Simulation summary

We ran r2SCAN on Hf₂Se₃ (space group C2/c, No. 15) and found that its shortest interatomic distance d_min is 2.640 Å.
When the (100) surface of CsH2I (space group Pmmn) (10.8 Å film) is calculated with r2SCAN, the shortest interatomic distance d_min is 0.744 Å.
We ran HSE06 on InGa₂P₃ (space group C2/m, No. 12) and found that its shortest interatomic distance d_min is 2.193 Å.
We ran r2SCAN on ScAgF₄ (space group P2₁/c, No. 14) and found that its shortest interatomic distance d_min is 1.974 Å.
We ran HSE06 on K₂CaSn₂S₄ (space group C2/m, No. 12) and found that its shortest interatomic distance d_min is 2.474 Å.
When wolframite-type NiMoO₄ is calculated with PBEsol (remark: not the ground state), the shortest interatomic distance d_min is 1.806 Å.
We ran HSE06 on Cu₂CdGeS₃Te (space group Cm, No. 8) and found that its shortest interatomic distance d_min is 2.250 Å.
We ran PBEsol on PbS (space group P21/m) and found that its shortest interatomic distance d_min is 2.697 Å.
We ran r2SCAN on Pt₅Ag₆ (space group C2/m, No. 12) and found that its shortest interatomic distance d_min is 2.718 Å.
We ran HSE06 on CsAuSe2S (space group C2/c) and found that its shortest interatomic distance d_min is 2.237 Å.
When CaWO₄ (space group P2/c, No. 13) is calculated with HSE06, the shortest interatomic distance d_min is 1.773 Å.
When Sc₈PdCu₂ (space group C2/m, No. 12) is calculated with r2SCAN, the shortest interatomic distance d_min is 2.545 Å.
When Y₃Pt₂Ni (space group P2₁/m, No. 11) is calculated with r2SCAN, the shortest interatomic distance d_min is 2.691 Å.
When Sr2VN3 (space group C2/c) is calculated with HSE06, the shortest interatomic distance d_min is 1.746 Å.
We ran r2SCAN on TaNb3Ti2C6 (space group C2/m) and found that its shortest interatomic distance d_min is 2.162 Å.
When Hg₂Zn₂S₃Se (space group Cm, No. 8) is calculated with HSE06, the shortest interatomic distance d_min is 2.330 Å.